Compound, Space group, Method, Colour CIELAB (L*), Colour CIELAB (a*), Colour CIELAB (b*), Colour CIELAB (C*)
Mg6Rh5Ga, "Immm, #71", DFT-r2SCAN, 85, -2, 9, 9